Computed values

Task: estimate the r2SCAN result for a N interstitial (N_i) in orthorhombic RhTi3N [Cmcm, orthorhombic].
Answer: single-atom nitrogen binding energy in the host 1.31 eV, effective volume of one added nitrogen atom 4.0 Å³ and ΔM_tot of the cell on adding one N atom 0.00 Bohr magnetons

Task: estimate the r2SCAN result for a N interstitial defect (N_i) in orthorhombic TaTiSi [Fddd, orthorhombic].
Answer: single-atom nitrogen binding energy in the host 0.83 eV, effective volume of one added nitrogen atom 7.9 Å³ and ΔM_tot of the cell on adding one N atom 0.00 Bohr magnetons

Q: What does r2SCAN give for a N interstitial (N_i) in orthorhombic TiSc3N4 [Cmmm, orthorhombic]?
A: The single-atom nitrogen binding energy in the host is -3.06 eV, the effective volume of one added nitrogen atom is 12.6 Å³ and the ΔM_tot of the cell on adding one N atom is 0.46 Bohr magnetons.

Q: What does r2SCAN give for a N interstitial defect (N_i) in monoclinic Pd16B3 [C2/c, monoclinic]?
A: The single-atom nitrogen binding energy in the host is -1.96 eV, the effective volume of one added nitrogen atom is 11.5 Å³ and the ΔM_tot of the cell on adding one N atom is 0.00 Bohr magnetons.

Q: What does r2SCAN give for a N interstitial defect (N_i) in orthorhombic PbZr3O [Cmcm, orthorhombic] (remark: with one O atom pushed out of its site, with the framework broken)?
A: The single-atom nitrogen binding energy in the host is 3.30 eV.

Task: estimate the r²SCAN+rVV10 result for a N interstitial defect (N_i) in cubic Sc3SbTe3 [I4132, cubic].
Answer: single-atom nitrogen binding energy in the host -0.12 eV, effective volume of one added nitrogen atom 18.8 Å³ and ΔM_tot of the cell on adding one N atom 0.00 Bohr magnetons

Q: What does r2SCAN give for interstitial N in Fe7Ni5 [Cmmm]?
A: The single-atom nitrogen binding energy in the host is -0.29 eV, the effective volume of one added nitrogen atom is 5.7 Å³ and the ΔM_tot of the cell on adding one N atom is -1.1 Bohr magnetons.

Task: estimate the r2SCAN result for interstitial N in HfTi2N2 [Immm].
Answer: single-atom nitrogen binding energy in the host 3.00 eV, effective volume of one added nitrogen atom -1.7 Å³ and ΔM_tot of the cell on adding one N atom 0.00 Bohr magnetons

Task: estimate the r2SCAN result for a N interstitial defect (N_i) in trigonal Nb10Ge7 [P-31m, trigonal].
Answer: single-atom nitrogen binding energy in the host 0.66 eV, effective volume of one added nitrogen atom 2.2 Å³ and ΔM_tot of the cell on adding one N atom 0.00 Bohr magnetons

Q: What does r2SCAN give for a N interstitial defect (N_i) in G-type La2Si2O7 (remark: with one O atom pushed out of its site, with the framework broken)?
A: The single-atom nitrogen binding energy in the host is -3.89 eV.

Task: estimate the r2SCAN result for a N interstitial defect (N_i) in orthorhombic ordered TiGe0.5Si1.5 [C2221, orthorhombic].
Answer: single-atom nitrogen binding energy in the host -0.32 eV, effective volume of one added nitrogen atom 8.3 Å³ and ΔM_tot of the cell on adding one N atom 0.00 Bohr magnetons

Task: estimate the r²SCAN+rVV10 result for a N interstitial defect (N_i) in monoclinic Mg3Te2Se [Cc, monoclinic].
Answer: single-atom nitrogen binding energy in the host -2.75 eV, effective volume of one added nitrogen atom 7.0 Å³ and ΔM_tot of the cell on adding one N atom 1 Bohr magnetons